First-principles data

With HSEsol, we obtain for face-centered cubic iridium (biaxial ε∥ = -1.6%, (111) plane) a DOS within ~0.2 eV of EF of 0.690 states/eV per atom and a Fermi velocity averaged over the Fermi surface of 9.817 10⁵ m/s.
With r²SCAN, we obtain for Pd2In3 intermetallic (space group P-3m1) a DOS within ~0.2 eV of EF of 0.269 states/eV per atom.
Calculations on Li2Ge (lithium germanide) (space group Cmcm) with r²SCAN yield a DOS within ~0.2 eV of EF of 0.199 states/eV per atom.
With PBEsol, we obtain for TiW3 intermetallic (space group Immm) a DOS within ~0.2 eV of EF of 0.730 states/eV per atom, a Fermi velocity averaged over the Fermi surface of 4.547 10⁵ m/s, an orientationally averaged unscreened plasma frequency of 5.948 eV and a direction-averaged ρλ of 8.497 10⁻¹⁶ Ω m².
With PBEsol, we obtain for HfIrCu2 (space group P4/mmm) (on the lattice of HfIrRh2) a DOS within ~0.2 eV of EF of 0.714 states/eV per atom, a Fermi velocity averaged over the Fermi surface of 3.542 10⁵ m/s, an orientationally averaged unscreened plasma frequency of 4.649 eV, a Drude plasma frequency for light polarized in the basal plane of 5.191 eV, a c-axis Drude plasma frequency of 3.311 eV and a direction-averaged ρλ of 10.15 10⁻¹⁶ Ω m².
With r2SCAN+rVV10, we obtain for Hf3Te2 (hafnium telluride) (space group I4/mmm) (+3% axial strain in the [100] direction) a DOS within ~0.2 eV of EF of 0.427 states/eV per atom, an energy relative to the unstrained structure of 6.523 meV/atom and an applied uniaxial stress (σ > 0 for tension) of 3.005 GPa.
With LDA, we obtain for Pd2AuIn4 (space group C2/m) a DOS within ~0.2 eV of EF of 0.402 states/eV per atom.
Calculations on Ti2ZrC (space group C2/m) with PBEsol yield a DOS within ~0.2 eV of EF of 0.866 states/eV per atom, an isotropic shear modulus μ (Hill approximation) of 50.11 GPa, a polycrystalline Young's modulus (Hill) of 132.3 GPa, an orientationally averaged unscreened plasma frequency of 3.634 eV, a direction-averaged ρλ of 12.47 10⁻¹⁶ Ω m² and a VRH Poisson's ratio of 0.320.
Calculations on WZnAl2 (space group I-4m2) with optB86b-vdW yield a DOS within ~0.2 eV of EF of 0.143 states/eV per atom.
Calculations on SrAuIn2Ge (strontium gold indium germanide) (space group I4mm) (+0.5% axial strain in the [110] direction) with rVV10 yield a DOS within ~0.2 eV of EF of 0.290 states/eV per atom, an energy relative to the unstrained structure of 0.092 meV/atom and an applied uniaxial stress (σ > 0 for tension) of 0.298 GPa.
With PBEsol, we obtain for W5Ag (space group Cmmm) (+2% biaxial strain in the (001) plane, other dimensions held) a DOS within ~0.2 eV of EF of 0.940 states/eV per atom, an energy relative to the unstrained structure of 24.31 meV/atom and an average of the two in-plane principal stresses (tension taken as positive) of 11.48 GPa.
With vdW-DF2, we obtain for HfPbS3Te (space group P3m1) a DOS within ~0.2 eV of EF of 0.513 states/eV per atom.